First-principles data

## SrTiO3–SrZrO3 perovskite superlattice with (001) orientation, 1/3 period, free-standing, monoclinic Pc, apc ≤ bpc, one domain at 0 K, constant strain
r²SCAN+rVV10 with PBEsol's Born charges and ε∞ results
remark: not checked against measurements; the cell is polar, so this may be a frozen ferroelectric's response; omits the quantum motion that keeps real SrTiO3 non-polar
minimum eigenvalue of the total (electronic + ionic) dielectric tensor: 33.0
median eigenvalue of the static permittivity tensor εs: 33.2
static dielectric constant εs (largest principal component): 45.4

## (Y, Al) co-substituted perovskite BaTiO3 (1 Y on Ba sites and 1 Al on Ti sites per 8 formula units), single special quasi-random structure, zero-stress relaxed, space group Cm (No. 8), pseudocubic axes with a ≤ b ≤ c, monodomain, 0 K, constant-strain conditions
DFT (LDA) results
remark: the same calculation in r2SCAN+rVV10 missed its lab check; the cell is polar, so this may be a frozen ferroelectric's response
minimum eigenvalue of the total (electronic + ionic) dielectric tensor: 43.3
median eigenvalue of the static permittivity tensor εs: 148
static dielectric constant εs (largest principal component): 248

## rock-salt-structured CaO with Ca-site Zn substitution (4 in 16 f.u.), single special quasi-random structure, zero-stress relaxed, space group Cm (No. 8), pseudocubic axes with a ≤ b ≤ c, monodomain, 0 K, constant-strain conditions
DFT (LDA) results
remark: the same calculation in r2SCAN+rVV10 missed its lab check; functionals give different space groups; the cell is polar, so this may be a frozen ferroelectric's response
minimum eigenvalue of the total (electronic + ionic) dielectric tensor: 23.0
median eigenvalue of the static permittivity tensor εs: 30.5
static dielectric constant εs (largest principal component): 40.3

## (Na, F) co-substituted perovskite CaTiO3 (1 Na on Ca sites and 1 F on O sites per 8 formula units), most stable configuration found, fully relaxed, Pm symmetry, pseudocubic a ≤ b ≤ c, clamped single-domain values at 0 K
DFT-PBEsol results
remark: the same calculation in r2SCAN+rVV10 missed its lab check; the perovskite cell's tilts and polarity may come from its cation order; functionals disagree over twofold along one direction; the cell is polar, so this may be a frozen ferroelectric's response; r2SCAN+rVV10 overestimates undoped CaTiO3's permittivity
minimum eigenvalue of the total (electronic + ionic) dielectric tensor: 63.0
median eigenvalue of the static permittivity tensor εs: 231
static dielectric constant εs (largest principal component): 337

## rutile cell of 16 TiO2 formula units in which 1 Dy and 1 Ta occupy Ti sites, lowest-energy ordering found, stress-free Cm structure, ideal rutile setting with a ≤ b, clamped single-domain response at 0 K
DFT (LDA) results
remark: the same calculation in r2SCAN+rVV10 missed its lab check; the rutile cell can't hold a distortion that may lower it; a very soft mode makes the permittivity uncertain along one axis; functionals disagree on how polar it is; the cell is polar, so this may be a frozen ferroelectric's response; undoped rutile TiO2 comes out much too soft
minimum eigenvalue of the total (electronic + ionic) dielectric tensor: 191
median eigenvalue of the static permittivity tensor εs: 483
static dielectric constant εs (largest principal component): 1420

## perovskite BaTiO3 with 1 Zn and 2 Ta both substituting for Ti per 8 formula units, lowest-energy configuration found, relaxed at zero stress, space group Cm, pseudocubic axes a ≤ b ≤ c, single domain, clamped, 0 K
DFT (LDA) results
remark: the same calculation in r2SCAN+rVV10 missed its lab check; the cell is polar, so this may be a frozen ferroelectric's response
minimum eigenvalue of the total (electronic + ionic) dielectric tensor: 61.6
median eigenvalue of the static permittivity tensor εs: 71.2
static dielectric constant εs (largest principal component): 88.3

## perovskite BaTiO3 with 1 In and 1 Nb both substituting for Ti per 8 formula units, lowest-energy configuration found, relaxed at zero stress, space group Cm, pseudocubic axes a ≤ b ≤ c, single domain, clamped, 0 K
r²SCAN+rVV10 with PBEsol's Born charges and ε∞ results
remark: this method missed its lab check; the cell is polar, so this may be a frozen ferroelectric's response
minimum eigenvalue of the total (electronic + ionic) dielectric tensor: 25.6
median eigenvalue of the static permittivity tensor εs: 56.6
static dielectric constant εs (largest principal component): 71.9

## V-doped anatase TiO2 (4 V on Ti sites and 1 Ti vacancy per 12 formula units), lowest-energy configuration found, relaxed to zero stress, space group P1, parent anatase axes with a ≤ b, single domain at 0 K and constant strain
DFT-PBEsol results
remark: the same calculation in r2SCAN+rVV10 missed its lab check; the cell is polar, so this may be a frozen ferroelectric's response
minimum eigenvalue of the total (electronic + ionic) dielectric tensor: 25.0
median eigenvalue of the static permittivity tensor εs: 48.4
static dielectric constant εs (largest principal component): 82.1